First-principles data

Within DD-PBE0 on HSE06 geometries, the N<sub>O</sub>–Mg<sub>Si</sub> complex in quartz (silica) [P3<sub>2</sub>21, trigonal] (charge +1, spin 1, about C1 symmetry, nucleus: O with 1 N at 1.25 Å and 1 Si at 1.83 Å, 1.25 Å from the atom with the most spin) is found to have a ¹⁷O hyperfine coupling (A<sub>xx</sub> + A<sub>yy</sub> + A<sub>zz</sub>)/3 of -34.1 MHz, a ¹⁷O anisotropic hfi parameter (A∥ − a)/2 of 21.8 MHz, a ¹⁷O nuclear quadrupole coupling e²Qq/h of -11.3 MHz and a net spin within the atom's Voronoi cell of 0.452 electrons.
Within harmonic transition-state theory on optB88-vdW//rev-vdW-DF2, the reaction Mo(cyclo[C(CHCH3)CHCHCHCHCH])(PhEt)* → Mo(PhEt)* + cyclo[C(CHCH3)CHCHCHCHCH]* on Mo(110) (PhEt: ethylbenzene) (remark: the same calculation in rev-vdW-DF2 missed its lab check on barriers; the barrier may be far too high, as the path may not begin at the reactant's lowest pose) is found to have a 200 °C forward rate constant, log10(k/s⁻¹) of 6.9, a 300 °C forward rate constant, log10(k/s⁻¹) of 8.1, a 400 °C forward rate constant, log10(k/s⁻¹) of 8.9 and a log₁₀(k_−1/s⁻¹), reverse step, per site with θ = 1 for each reacting adsorbate, T = 300 °C of 3.1.